Computed values

PBE predicts that the (010) face of HfSiO4 (Cmmm) (6.6 Å slab) has a valence band maximum below the vacuum level of 7.3 eV.
PBE predicts that GaAlN2 (Pmn21) has a lattice constant a of 3.171 Å, a b-axis lattice constant of 5.496 Å, a lattice parameter c of 5.135 Å, a mass density of 4.628 g/cm^3, a mean distance to the closest neighbouring atom of 1.915 Å and a shortest interatomic distance d_min of 1.896 Å.
PBE+D3(BJ) predicts that TiCrI6 (R3) has a lattice constant a of 6.876 Å, a lattice parameter c of 19.55 Å, a mass density of 5.360 g/cm^3, a mean distance to the closest neighbouring atom of 2.740 Å and a mean interlayer d-spacing of 6.516 Å.
PBEsol gives the (100) face of TaPO5 (P4/nmm) (6.5 Å slab) a valence band maximum below the vacuum level of 8.0 eV.
PBE predicts that the (001) face of orthorhombic NiGe (Pnma) (8.8 Å slab) has a work function Φ of 4.5 eV.
r2SCAN predicts that a substitutional antimony impurity at the molybdenum site (SbMo) (site 2 of 2) in W2MoN3 (P3m1) (site fraction 1/8) (remark: doubtful) has a substitution energy of 2.6 eV.
PBE gives a neutral vacancy on the nitrogen sublattice (VN) (next to 3 Nb and 3 Ta) in Ta2NbN3 (P-6m2) (24 atoms/cell) a mean outward displacement of first-shell atoms from the defect site of 0.011 Å and a maximum displacement of a host atom from its unrelaxed position of 0.014 Å.
rSCAN predicts that Sc2GeSiO7 (Cm) (remark: doubtful: it includes the strain energy of another functional's geometry) has an E_f of -3.1 eV per atom.
revPBE gives a sheet of ZrSnS2TeSe an E_f of -0.8 eV per atom.
RPBE predicts that a sheet of In2SeS (remark: doubtful) has a conduction band minimum below the vacuum level of 4.3 eV.
PBE predicts that the (111) face of Co3Cu (Pm-3m) (4.1 Å slab) has a mean distance to the closest neighbouring atom of 2.400 Å, a film thickness measured between the outermost atomic centers of 2.305 Å and a shortest interatomic distance d_min of 2.360 Å.
PBE+D3(BJ) gives a substitutional phosphorus impurity at the selenium site (PSe) (next to 3 Ga) in InGaSe2 (P63mc) (6.25% P-doped, under -1.5% (0001) epitaxial strain) a lattice constant a of 3.831 Å, a lattice parameter c of 16.26 Å, an average of the 3 shortest interatomic distances from the doping site of 2.343 Å and a change in cell volume per atom of -1.474 %.
PBEsol gives a substitutional gold impurity at the silver site (AuAg) in MgAg2Al (Fm-3m) (site fraction 1/16) a DOS within ~0.4 eV of E_F of 0.242 states/eV per atom.
PBEsol predicts that the (010) face of ScAlN2 (C2/m) (4.5 Å slab) has a mean distance to the closest neighbouring atom of 1.985 Å, a film thickness measured between the outermost atomic centers of 3.042 Å and a shortest interatomic distance d_min of 1.911 Å.
PBEsol predicts that the (110) face of B2 TiFe (12.4 Å slab) (remark: doubtful) has a surface formation energy of 2.9 J m⁻².
RPBE gives the (11-20) face of InGaN2 (P3m1) (6.7 Å slab) a conduction band minimum below the vacuum level of 4.1 eV.
PBE predicts that the (001) face of FeB (Cmcm) (4.4 Å slab) (remark: doubtful: it includes the strain energy of another functional's geometry) has a surface formation energy of 3.0 J m⁻².
HSE06 predicts that NaBS2 (P21/c) has a theoretical E_g^dir of 3.116 eV.
r2SCAN predicts that a neutral vacancy on the niobium sublattice (VNb) (site 2 of 2) in TiNb2Mo2N5 (P3m1) (pure-element reservoirs, 40-atom supercell) (remark: doubtful: it includes the strain energy of another functional's geometry) has a defect formation enthalpy ΔH_f of 1.9 eV.
r2SCAN predicts that the (10-10) face of V2AlC MAX phase (P63/mmc) (7.6 Å slab) (remark: doubtful: it includes the strain energy of another functional's geometry) has a surface formation energy of 3.3 J m⁻².
rVV10 gives a sheet of Bi3SbTe6 (Cm) (1 layer) a reciprocal of the direction-averaged inverse hole effective mass of 0.467 m_e.
HSE06 predicts that the (11-20) face of Sn2STe (R-3m) (6.4 Å slab) (remark: doubtful: the step to a band edge, which was taken from another method's bands, may not hold here) has a work function Φ of 4.4 eV.
r2SCAN+D3(BJ) gives neutral antisite gallium on the arsenic sublattice (GaAs) in Sc2Ta2GaAs (F222) (pure-element reservoirs, 36-atom supercell) (remark: doubtful: it includes the strain energy of another functional's geometry) a defect formation enthalpy ΔH_f of 1.7 eV.
PBEsol predicts that the (110) face of fluorite-type TiH2 (4.6 Å slab) has a DOS within ~0.2 eV of E_F of 0.569 states/eV per atom.